Calculated properties

When BaGaBO$_3$F$_2$ in P6$_3$/m is calculated with DFT-PBE (remark: doubtful: it includes the strain energy of another functional's geometry), the formation energy per atom is -2.74 eV per atom. When LaLuO$_3$ in P3m1 is calculated with MACE-MPA-0+D3(BJ) (machine-learned potential), the formation energy per atom is -3.71 eV per atom. We ran DFT-PBE on CuPtAsI in P3m1 and found that its formation energy per atom is 0.02 eV per atom. We ran MACE-MPA-0 (machine-learned potential) on Ga$_2$Ge$_2$O$_7$ in Fd$\bar{3}$m and found that its formation energy per atom is -1.68 eV per atom. When MnCoPtCu in Pmmm is calculated with DFT-PBEsol, the formation energy per atom is -0.06 eV per atom. When CuHfTiBi$_3$ in Pmm2 is calculated with DFT-PBE (remark: doubtful: it includes the strain energy of another functional's geometry), the formation energy per atom is -0.03 eV per atom. When Pd$_2$Ni$_2$GeSi$_3$ in Pm is calculated with rSCAN (remark: doubtful: it includes the strain energy of another functional's geometry), the formation energy per atom is -0.39 eV per atom. When AgSbHf$_2$O$_6$ in R3 is calculated with optB88-vdW (remark: doubtful: it relaxed to a cell whose proportions differ from the given one's by over 8%), the formation energy per atom is -2.59 eV per atom. We ran rev-vdW-DF2 on PdReTe$_4$ in P$\bar{3}$m1 and found that its formation energy per atom is 0.08 eV per atom. When cubic PbTiO$_3$ (started as Pm-3m) is calculated with DFT-PBEsol, the formation energy per atom is -2.40 eV per atom. In the lab, PbTiO3 (macedonite, P4mm) shows a formation enthalpy of -1198.7 kJ/mol (298.15 K). When CdHgSeTe in R3m is calculated with revTPSS (remark: doubtful: it includes the strain energy of another functional's geometry), the formation energy per atom is -0.28 eV per atom. We ran DFT-PBE on Ba$_2$ScNbO$_6$ in P4/mmm and found that its formation energy per atom is -3.07 eV per atom. When PbFe2SnO6 in P4/mmm is calculated with DFT (LDA), the formation energy per atom is -1.45 eV per atom. We ran PBE+D4 on Al$_6$N$_5$P in P3m1 (remark: doubtful: it includes the strain energy of another functional's geometry) and found that its formation energy per atom is -1.23 eV per atom. We ran revPBE on Au$_3$NiSn$_4$ in P$\bar{3}$m1 and found that its formation energy per atom is -0.08 eV per atom. When CuCo$_2$ in P$\bar{3}$m1 is calculated with PET-OMat-S (machine-learned potential), the formation energy per atom is 0.08 eV per atom. We ran DFT (LDA) on Ni$_3$Ag$_3$Sn$_2$ in Pmm2 (remark: doubtful: it includes the strain energy of another functional's geometry) and found that its formation energy per atom is 0.12 eV per atom. We ran DFT-PBE on Cd3ZnO4 in C2/m and found that its formation energy per atom is -1.04 eV per atom. When InGe in F-43m is calculated with SevenNet-0 (machine-learned potential), the formation energy per atom is 0.16 eV per atom. We ran DFT-PBEsol on SnSiGe2 in P-4m2 and found that its formation energy per atom is 0.06 eV per atom. When Ge$_3$Si$_3$N$_8$ in P$\bar{6}$ is calculated with DFT-PBE (remark: doubtful: it includes the strain energy of another functional's geometry), the formation energy per atom is -0.53 eV per atom. When KBiO2 in R-3m is calculated with DFT-PBEsol (remark: doubtful: it includes the strain energy of another functional's geometry), the formation energy per atom is -1.32 eV per atom. When YSc$_2$N$_3$ in C2/m is calculated with DFT (LDA), the formation energy per atom is -2.19 eV per atom. When Ga$_3$InAlN$_5$ in Cm is calculated with PET-OMAD-S+D3(BJ) (machine-learned potential), the formation energy per atom is -0.43 eV per atom. When Hf$_4$Al$_2$CN in P$\bar{3}$m1 is calculated with SCAN (remark: doubtful: it includes the strain energy of another functional's geometry), the formation energy per atom is -1.00 eV per atom. When Pb$_3$HfNb$_2$O$_9$ in Cmmm is calculated with DFT-r2SCAN, the formation energy per atom is -2.41 eV per atom. We ran PBE+D3 on In$_7$P$_5$As$_2$ in Imm2 (Imm2 order with 48% unlike pairs) and found that its formation energy per atom is -0.25 eV per atom. We ran DFT-PBEsol on Heusler VMn$_2$Al in Fm$\bar{3}$m (remark: doubtful) and found that its formation energy per atom is -0.32 eV per atom. When Pd$_3$Ni$_3$GeSi$_2$ in P$\bar{6}$ is calculated with DFT-r2SCAN (remark: doubtful: it includes the strain energy of another functional's geometry), the formation energy per atom is -0.56 eV per atom. We ran optB88-vdW on Ni4GeSi3 in P21 and found that its formation energy per atom is -0.37 eV per atom. We ran DFT-PBEsol on La$_2$NiSi$_6$ in Amm2 and found that its formation energy per atom is -0.54 eV per atom. We ran PET-OMat-S (machine-learned potential) on MgCdSSe in R3m and found that its formation energy per atom is -0.88 eV per atom.